## a free-standing (101) film of 8 cation layers cut from polar orthorhombic (Pca21) ZrO2, polar axis c, with 1 × (O replaced by NH) on each face per 37 Å² cell
one-shot HSE06 on r2SCAN+rVV10 orbitals and geometries results
remark: not checked against measurements; includes the effect of the field from its faces' net charge; the bare film is only metastable; it may have no barrier to the lower form; only metastable
ΔE per O → NH substitution vs. the bare slab (NH3 in, H2O out, negative if favorable): 0.856 eV

## polar o-phase (Pca21) Hf0.5Zr0.5O2 (011) film with 4 layers of metal ions and vacuum on both sides, polar axis c, Hf and Zr in alternate planes, 1×2 cell, with 1 × (O²⁻ added on the positive face and O²⁻ taken off on the negative face) per 75 Å² cell, faces named by its polarization as cut
r2SCAN on r2SCAN+rVV10 geometries results
remark: not checked against measurements; the film left that phase as it relaxed, and what it became depends on the search; the bare film is only metastable
total-energy difference from the pristine slab per charge pair introduced at the surfaces (negative = stabilizing): -2.708 eV